Relaxed structures from a DFT study of interstitial H near the interface of pseudomorphic Al0.25Ga0.75As on GaAs(001)

They can include metastable forms and reference structures, such as a clean host or a free molecule. Learned potentials proposed many of the starting structures, and made any amorphous part.

A periodic cell (Al24As192Ga168H, charge -1), relaxed in HSE06:
385
Lattice="11.3359 11.3359 0 -11.3359 11.3359 0 0 0 34.0223" pbc="T T T"
As 1.416 1.417 0.696
As -1.414 4.253 0.694
As 4.254 4.255 0.696
As -4.252 7.085 0.689
As 1.417 7.086 0.692
As 7.085 7.086 0.694
As -7.083 9.922 0.694
As -1.414 9.922 0.689
As 4.255 9.922 0.693
As 9.92 9.921 0.694
As -4.25 12.754 0.692
As 1.418 12.755 0.686
As 7.083 12.752 0.692
As -1.415 15.592 0.693
As 4.25 15.587 0.685
As 1.415 18.42 0.692
Ga 0.001 2.836 2.12
Ga -2.834 5.67 2.113
Ga 2.835 5.672 2.118
Ga -5.666 8.502 2.114
Ga 0 8.505 2.113
Ga 5.671 8.504 2.119
Ga -8.5 11.337 2.12
Ga -2.832 11.336 2.113
Ga 2.835 11.342 2.11
Ga 8.503 11.338 2.117
Ga -5.665 14.171 2.118
Ga 0.005 14.172 2.11
Ga 5.664 14.171 2.11
Ga -2.833 17.008 2.119
Ga 2.834 17.001 2.11
Ga 0.002 19.839 2.117
As -1.418 1.417 3.532
As 1.417 4.257 3.532
As -1.415 7.086 3.527
As 4.255 7.087 3.532
As -9.919 9.919 3.532
As -4.25 9.921 3.527
As 1.417 9.928 3.522
As 7.087 9.921 3.535
As -7.079 12.754 3.532
As -1.409 12.754 3.523
As 4.252 12.753 3.53
As -4.25 15.591 3.532
As 1.417 15.589 3.53
As 7.078 15.589 3.522
As -1.415 18.424 3.534
As 4.252 18.414 3.522
Ga -2.84 2.842 4.942
Ga 2.833 2.834 4.948
Ga -5.667 5.669 4.949
Ga -8.494 8.496 4.943
Ga -2.834 8.502 4.947
Ga 2.833 8.512 4.941
Ga 0.001 11.338 4.949
Ga -2.825 14.17 4.941
Ga 2.835 14.172 4.949
Ga 0.009 0.009 4.954
Ga -0.009 5.665 4.954
Ga 5.668 5.668 4.958
Ga 8.508 8.509 4.96
Ga -5.671 11.328 4.954
Ga 5.668 11.337 4.954
Ga 0.001 17.005 4.954
As 1.417 7.098 6.35
As -4.239 12.754 6.35
As 1.424 1.424 6.363
As -1.424 4.241 6.357
As 4.252 4.253 6.371
As -4.25 7.086 6.365
As 7.088 7.089 6.37
As -7.095 9.912 6.357
As -1.416 9.92 6.363
As 4.252 9.918 6.368
As 9.926 9.927 6.374
As 1.418 12.755 6.366
As 7.086 12.755 6.365
As -1.419 15.589 6.367
As 4.252 15.589 6.367
As 1.418 18.423 6.364
Ga 0.02 2.843 7.806
Ga -2.829 5.664 7.774
Ga 2.849 5.708 7.776
Ga -5.672 8.508 7.774
Ga 0.001 8.503 7.782
Ga 5.67 8.502 7.796
Ga -2.834 11.338 7.782
Ga 2.835 11.336 7.786
Ga 8.505 11.345 7.796
Ga -8.493 11.356 7.806
Ga -5.63 14.186 7.776
Ga -0.001 14.172 7.786
Ga 5.671 14.172 7.786
Ga -2.835 17.007 7.796
Ga 2.835 17.008 7.786
Ga 0.009 19.841 7.796
As -1.421 1.424 9.209
H 1.465 1.467 9.248
As -4.249 4.255 9.202
As 1.381 4.355 9.162
As -7.081 7.088 9.201
As -1.424 7.092 9.198
As 4.27 7.083 9.216
As -9.913 9.916 9.209
As -4.245 9.913 9.199
As 1.418 9.919 9.202
As 7.088 9.92 9.204
As -6.982 12.718 9.162
As -1.418 12.754 9.202
As 4.253 12.753 9.203
As -4.254 15.607 9.216
As 1.416 15.59 9.203
As -1.417 18.425 9.204
Ga 2.429 2.431 10.215
Ga 0.015 0.015 10.63
Ga -5.666 5.671 10.617
Ga -0.004 5.704 10.635
Ga -2.833 8.504 10.613
Ga 2.832 8.493 10.617
Ga 8.484 8.485 10.632
Ga -5.633 11.333 10.635
Ga -0.002 11.335 10.618
Ga 5.67 11.334 10.623
Ga -2.844 14.169 10.617
Ga 2.834 14.171 10.619
Ga 8.5 14.168 10.619
Ga -0.003 17.007 10.623
Ga 2.832 19.837 10.619
Ga 5.601 5.601 10.685
As 4.108 4.109 11.903
As -1.412 4.252 12.037
As -4.249 7.087 12.038
As 7.062 7.062 12.031
As -7.085 9.925 12.037
As -1.418 9.919 12.039
As 4.251 9.915 12.037
As 9.905 9.905 12.029
As 1.416 12.753 12.037
As 7.084 12.753 12.042
As -1.422 15.588 12.037
As 4.252 15.589 12.037
As 1.415 18.421 12.042
As 1.375 1.376 12.14
As 1.432 7.085 12.057
As -4.252 12.768 12.057
Ga 2.897 5.608 13.394
Ga -2.829 5.666 13.45
Ga -5.67 8.508 13.45
Ga -5.729 14.234 13.394
Ga -0.011 2.848 13.491
Ga 0.007 8.503 13.453
Ga 5.667 8.49 13.455
Ga -8.489 11.326 13.491
Ga -2.834 11.344 13.453
Ga 2.835 11.334 13.451
Ga 8.503 11.324 13.452
Ga -0.003 14.173 13.451
Ga 5.668 14.17 13.455
Ga -2.847 17.004 13.455
Ga 2.833 17.005 13.455
Ga -0.013 19.84 13.452
As -4.251 4.252 14.873
As 1.43 4.27 14.87
As -7.085 7.086 14.873
As -1.415 7.087 14.871
As 4.242 7.07 14.858
As -4.25 9.921 14.872
As 1.417 9.922 14.875
As 7.08 9.916 14.873
As -7.067 12.767 14.87
As -1.415 12.755 14.875
As 4.249 12.753 14.874
As 9.903 12.751 14.884
As -4.267 15.579 14.859
As 1.416 15.586 14.874
As -1.421 18.417 14.873
As 1.414 21.24 14.884
Ga 2.83 2.832 16.278
Ga -5.668 5.669 16.286
Ga 0.007 5.669 16.284
Ga 5.667 5.668 16.276
Ga -2.834 8.502 16.284
Ga 2.836 8.491 16.278
Ga 8.499 8.5 16.288
Ga -5.668 11.344 16.284
Ga 0.002 11.339 16.289
Ga 5.665 11.333 16.288
Ga 11.333 11.334 16.288
Ga -2.846 14.173 16.278
Ga 2.832 14.17 16.29
Ga 8.493 14.167 16.296
Ga -0.004 17.002 16.288
Ga 2.83 19.83 16.296
As 1.415 1.416 17.705
As -1.417 4.253 17.704
As 4.25 4.251 17.701
As -4.251 7.085 17.706
As 1.416 7.087 17.708
As 7.081 7.082 17.705
As -7.084 9.92 17.704
As -1.417 9.92 17.706
As 4.247 9.915 17.704
As 9.916 9.918 17.708
As -4.25 12.752 17.708
As 1.416 12.753 17.711
As 7.076 12.751 17.713
As -1.422 15.584 17.704
As 4.251 15.588 17.708
As 1.413 18.413 17.713
Ga -0.001 2.834 19.118
Ga -2.834 5.668 19.12
Ga 2.835 5.667 19.117
Ga -5.669 8.503 19.12
Ga 0 8.504 19.122
Ga 5.667 8.501 19.12
Ga -8.503 11.336 19.118
Ga -2.834 11.337 19.122
Ga 2.834 11.333 19.122
Ga 8.5 11.335 19.123
Ga -5.671 14.172 19.117
Ga -0.004 14.171 19.122
Ga 5.664 14.17 19.127
Ga -2.836 17.004 19.12
Ga 2.833 17.001 19.127
Ga -0.002 19.837 19.123
As -1.417 1.416 20.543
As -4.253 4.254 20.544
As 1.414 4.253 20.541
As -7.083 7.084 20.544
As -1.416 7.084 20.543
As 4.251 7.083 20.543
As -9.921 9.92 20.543
As -4.253 9.921 20.543
As 1.414 9.921 20.546
As 7.081 9.919 20.545
As -7.084 12.751 20.541
As -1.416 12.751 20.546
As 4.25 12.751 20.547
As -4.254 15.588 20.543
As 1.413 15.587 20.547
As -1.418 18.418 20.545
Al -0.001 0.001 21.956
Ga -2.834 2.834 21.958
Ga 2.833 2.834 21.954
Al -5.668 5.669 21.958
Al 0 5.668 21.955
Al 5.667 5.668 21.956
Ga -8.503 8.503 21.958
Ga -2.835 8.502 21.958
Ga 2.834 8.501 21.957
Ga 8.501 8.502 21.958
Al -5.669 11.337 21.955
Al 0 11.337 21.959
Al 5.667 11.336 21.959
Ga -2.836 14.171 21.957
Ga 2.832 14.169 21.961
Al -0.001 17.005 21.959
As 1.414 1.415 23.373
As -1.415 4.254 23.374
As 4.252 4.253 23.373
As -4.253 7.083 23.376
As 1.414 7.083 23.374
As 7.082 7.083 23.375
As -7.083 9.922 23.374
As -1.416 9.921 23.375
As 4.252 9.921 23.375
As 9.921 9.922 23.374
As -4.254 12.751 23.374
As 1.413 12.751 23.378
As 7.082 12.751 23.375
As -1.416 15.589 23.375
As 4.253 15.59 23.376
As 1.414 18.42 23.375
Ga 0 2.835 24.792
Ga -2.834 5.668 24.793
Ga 2.834 5.668 24.792
Ga -5.668 8.503 24.793
Ga 0 8.502 24.793
Ga 5.668 8.502 24.793
Ga -8.502 11.337 24.792
Ga -2.835 11.337 24.793
Ga 2.834 11.336 24.795
Ga 8.502 11.337 24.793
Ga -5.669 14.171 24.792
Ga -0.001 14.171 24.795
Ga 5.668 14.171 24.794
Ga -2.835 17.005 24.793
Ga 2.834 17.005 24.794
Ga -0.001 19.839 24.793
As -1.414 1.416 26.213
As -4.253 4.254 26.214
As 1.415 4.253 26.214
As -7.083 7.084 26.214
As -1.415 7.083 26.214
As 4.253 7.083 26.213
As -9.921 9.923 26.213
As -4.254 9.922 26.214
As 1.414 9.921 26.214
As 7.083 9.921 26.213
As -7.084 12.752 26.214
As -1.416 12.751 26.214
As 4.253 12.751 26.214
As -4.254 15.589 26.213
As 1.414 15.59 26.214
As -1.415 18.42 26.213
Al 0 0.002 27.63
Ga -2.833 2.835 27.629
Ga 2.834 2.835 27.63
Al -5.668 5.669 27.629
Al 0.001 5.668 27.629
Al 5.668 5.668 27.629
Ga -8.502 8.504 27.629
Ga -2.834 8.503 27.629
Ga 2.834 8.501 27.629
Ga 8.502 8.503 27.629
Al -5.669 11.338 27.63
Al -0.001 11.336 27.629
Al 5.669 11.337 27.629
Ga -2.836 14.171 27.629
Ga 2.834 14.171 27.629
Al 0 17.006 27.629
As 1.415 1.416 29.046
As -1.414 4.253 29.045
As 4.253 4.254 29.046
As -4.253 7.084 29.045
As 1.416 7.083 29.045
As 7.083 7.084 29.044
As -7.083 9.923 29.045
As -1.415 9.922 29.045
As 4.254 9.921 29.043
As 9.921 9.922 29.044
As -4.254 12.753 29.045
As 1.415 12.752 29.043
As 7.084 12.751 29.044
As -1.416 15.591 29.043
As 4.253 15.59 29.044
As 1.415 18.421 29.044
Ga 0.001 2.835 30.467
Ga -2.833 5.669 30.465
Ga 2.834 5.669 30.467
Ga -5.668 8.504 30.465
Ga 0.001 8.503 30.465
Ga 5.668 8.503 30.465
Ga -8.502 11.338 30.467
Ga -2.834 11.338 30.465
Ga 2.835 11.336 30.462
Ga 8.503 11.337 30.466
Ga -5.668 14.171 30.467
Ga -0.001 14.171 30.462
Ga 5.669 14.171 30.463
Ga -2.834 17.005 30.465
Ga 2.834 17.006 30.463
Ga 0 19.84 30.466
As -1.414 1.416 31.885
As -4.252 4.254 31.883
As 1.416 4.254 31.886
As -7.083 7.084 31.883
As -1.413 7.083 31.883
As 4.254 7.084 31.885
As -9.921 9.923 31.885
As -4.253 9.923 31.883
As 1.417 9.922 31.882
As 7.084 9.922 31.883
As -7.083 12.753 31.886
As -1.414 12.753 31.882
As 4.255 12.75 31.88
As -4.253 15.591 31.885
As 1.413 15.592 31.88
As -1.415 18.42 31.883
Al 0.001 0.002 33.305
Ga -2.833 2.836 33.302
Ga 2.835 2.836 33.305
Al -5.668 5.669 33.299
Al 0.001 5.669 33.303
Al 5.669 5.67 33.304
Ga -8.501 8.503 33.302
Ga -2.833 8.504 33.299
Ga 2.835 8.504 33.301
Ga 8.503 8.504 33.301
Al -5.667 11.337 33.303
Al 0.001 11.338 33.298
Al 5.669 11.337 33.3
Ga -2.832 14.172 33.301
Ga 2.834 14.171 33.292
Al 0 17.006 33.3
